Calculated properties

- hexagonal Sr5CaSe6 [P-62m]: PBEsol energy of mixing from CaSe and SrSe in the P63/mmc structure 6.006 meV/atom, hole mass (harmonic mean over directions) 0.332 m_e